{"compound": "MgCd3Sn4O8", "space_group": "No. 156", "method": "PBEsol", "electron effective mass [m_e]": 0.70}
{"compound": "In4BP5", "space_group": "No. 8", "system": "(001) in-plane biaxial strain of -2%", "method": "r2SCAN", "electron effective mass [m_e]": 0.33}
{"compound": "Sr2HfTiO6", "space_group": "No. 123", "system": "pressure: 12 GPa", "method": "PBEsol", "electron effective mass [m_e]": 0.56}
{"compound": "Ba3SrTa2O9", "space_group": "No. 164", "system": "biaxially strained by +1.6% in the (11-20) plane, cell otherwise fixed", "method": "r2SCAN", "electron effective mass [m_e]": 0.77}
{"compound": "Pb3HfZrSnO9", "space_group": "No. 156", "method": "PBEsol", "electron effective mass [m_e]": 0.35}
{"compound": "Zn10SSe8Te", "space_group": "Cm", "method": "PBEsol+D3(BJ)", "electron effective mass [m_e]": 0.10}
{"compound": "Ga2BAl3N6", "space_group": "No. 157", "system": "(0001) in-plane biaxial strain of -1%", "method": "LDA", "electron effective mass [m_e]": 0.32}
{"compound": "B2PN", "space_group": "P-4m2", "method": "r2SCAN", "electron effective mass [m_e]": 0.30}